MgNiP2O7 (space group P-1); r2SCAN+U; avg. spin mag. moment per Ni (own + induced): 2 μ_B
CrPSe4 (space group P-1); r2SCAN+rVV10; avg. spin mag. moment per Cr (own + induced): 3 μ_B
Ti5FeSb2 (space group I4/mcm); r2SCAN; avg. spin mag. moment per Fe (own + induced): 2.43 μ_B
Sr3CoTa2O9 (space group P-3m1); r2SCAN+U; avg. spin mag. moment per Co (own + induced): 3 μ_B
Hf2VPt (space group P4/mmm); r2SCAN; avg. spin mag. moment per V (own + induced): 1.94 μ_B
triple perovskite Ba3CoTa2O9; r2SCAN+U; avg. spin mag. moment per Co (own + induced): 3 μ_B
CuMg6CoO8 (space group P4/mmm); r2SCAN; avg. spin mag. moment per Co (own + induced): 2.01 μ_B
Mn2ScTaO6 (space group P21/c); r2SCAN+U; avg. spin mag. moment per Mn (own + induced): 5 μ_B
ErMnO3 (space group Pnma); r2SCAN+U; avg. spin mag. moment per Mn (own + induced): 4 μ_B
Ba3CuTa2O9 (space group C2/m); r2SCAN+U; avg. spin mag. moment per Cu (own + induced): 1 μ_B
Li3Sc2TiS6 (space group C2/m); r2SCAN; avg. spin mag. moment per Ti (own + induced): 1 μ_B
Mg2Ga3CrS8 (space group R-3m); r2SCAN; avg. spin mag. moment per Cr (own + induced): 3 μ_B
Ca2LaRuO6 (space group P2_1/c); r2SCAN; avg. spin mag. moment per Ru (own + induced): 3 μ_B
EuLuAgTe3 (space group Cmcm); r2SCAN+U; avg. spin mag. moment per Eu (own + induced): 6.97 μ_B
Mn2AuBr8 (space group C2/m); r2SCAN; avg. spin mag. moment per Mn (own + induced): 4.49 μ_B
Ba2SrFe2O6 (space group I4/mmm); r2SCAN; avg. spin mag. moment per Fe (own + induced): 4.71 μ_B